| formula | system | method | remark | wave number (harmonic) [cm^-1] |
|---|---|---|---|---|
| hydroxylated (101) face of α-cristobalite SiO₂ with 4.9 OH nm⁻² present as single silanols | band of the Zn-O stretch of OH bonded to Zn (mixed with the Zn-O stretch of O bonded to Si and Zn; motion of the slab's own bonds; one mode per cell) at the reacting site before the step Zn-O-H* + Hf(NMe2)4 → Zn-O-Hf(NMe2)3* + HNMe2 (earlier: ZnMe2 binds at O-H and loses Me as CH4, then H2O replaces the grafted group's Me with OH, releasing CH4), simulation cell of 1.6 nm² | rev-vdW-DF2 | such values missed their lab check in r2SCAN+rVV10; less sure, as it couples to atoms that were held | 649 |